Calculations on MgS2 (R-3m) (started as C2/m) with revPBE+D4 (remark: doubtful) yield a static dielectric constant κ of 8.7.

With PBE+D3, we obtain for Na3ClI2 (P-3m1) (+1.5% biaxial strain in the (0001) plane) a volume of 29.8 Å³ per atom.

With EAM (force field), we obtain for Co6TaTi (P4/mmm) (+2% uniaxial strain along [100], other dimensions held) a strain energy of 3.557 meV per atom and a tension-positive uniaxial stress of 4.462 GPa.

With PET-MAD-S 1.6+D3(BJ) (machine-learned potential), we obtain for ordered ZrBr1.5Cl2.5 (P1) (+2% biaxial strain in the (001) plane) a volume of 30.2 Å³ per atom.

Calculations on Cu2CdPb (Fm-3m) with DFT (PBEsol) yield a density of 10.48 g/cc, a mean nearest-neighbour distance of 2.843 Å, a unit-cell edge length a of 6.565 Å and a ⟨d⟩ from the Cu site to its 8 NNs of 2.843 Å.

Calculations on ordered Mg0.5Zn0.5O (P3m1) (-2% uniaxial strain along [0001]) with DFT (PBE) yield a static dielectric constant κ of 7.9.

With DFT (PBEsol), we obtain for Cd2Hg6S7Se (Cm) a ⟨d⟩ from the Hg site to its 4 NNs of 2.566 Å.

Calculations on HfGeSiO6 (P2) with DFT (PBE) yield an average electron effective mass of 0.69 m_e.

With MACE-MPA-0 (machine-learned potential), we obtain for LiBiV2O7 (C2) a lowest Γ-point phonon frequency excluding acoustic modes (imaginary reported as negative) of 76.30 cm⁻¹.

Calculations on HfPbO2S (Pmm2) (at 8 GPa) with DFT (PBE) yield a volume of 16.6 Å³ per atom.

Calculations on ordered PdGe0.25Si0.75 (Pm) with DFT (PBE) yield a volume of 15.6 Å³ per atom.

Calculations on wurtzite MgTe (P63mc) (+1% biaxial strain in the (0001) plane) with DFT (PBE) (remark: without LO-TO splitting) yield an ω_max(Γ) of 250 cm⁻¹.

With DFT (PBEsol), we obtain for Sn3ZrS8 (R-3m) (-1.5% biaxial strain in the (0001) plane) a unit-cell edge length a of 7.209 Å, a lattice parameter c of 18.01 Å, a density of 4.326 g/cc, a mean nearest-neighbour distance of 2.559 Å, a minimum first-shell distance around Zr of 2.572 Å and a distance from Zr to its farthest first-shell neighbor of 2.572 Å.

With PBE+D3, we obtain for SnCuO2 (P4/nmm) (remark: doubtful: it includes the strain energy of another functional's geometry) a ΔH_f of -0.87 eV per atom.

Calculations on HfZrNbN3 (I4mm) (-2% biaxial strain in the (110) plane) with MACE-MPA-0 (machine-learned potential) yield a volume of 11.4 Å³ per atom.

With DFT (r2SCAN), we obtain for ZrAl (P-6m2) a volume of 20.0 Å³ per atom.